DFT results

SCAN run on Al2Ge2O7 (space group C2/c), (001) surface, 4.6 Å film finished: ionization potential = 6.87 eV
HSEsol run on Hf2TiS4Se2, neutral Se(S) (next to 2 Hf and 1 Ti) in a sheet, 27-atom host supercell finished: ionization potential = 6.31 eV
r²SCAN run on SrSiAs2 (space group I-42d), (110) facet, slab thickness = 7.5 Å finished: ionization potential = 4.27 eV
GGA-PBEsol run on CrSbSe (space group P2_13), (001) facet, slab thickness = 12.6 Å finished: ionization potential = 4.80 eV
HISS run on Sr2SiO4 (space group Fddd), (001) facet, slab thickness = 9.7 Å finished: ionization potential = 7.41 eV
HSE run on ZnInAsSe (space group R3m), (11-20) surface, 12.5 Å film finished: ionization potential = 5.67 eV
DFT-LDA run on MgPb3S3Se (space group Cm), (010) facet, slab thickness = 4.1 Å finished: ionization potential = 5.22 eV
r2SCAN+rVV10 run on ZnTa2O6 (space group Imm2), (100) facet, slab thickness = 5.6 Å finished: ionization potential = 7.12 eV
r²SCAN run on FrCuO (space group Cmcm), (100) facet, slab thickness = 9.1 Å finished: ionization potential = 2.28 eV
r²SCAN run on ordered CdSe0.8Te0.2 (space group I-4), (100) facet, slab thickness = 4.9 Å finished: ionization potential = 5.84 eV
HSE run on Na4BaAs2 (space group R-3m), (10-11) surface, 12.8 Å film finished: ionization potential = 2.25 eV
r²SCAN run on ordered Hf0.4Zr0.4Ti0.2Se2 (space group Cm), two-dimensional (2D) nanosheet, 2 ML finished: ionization potential = 5.75 eV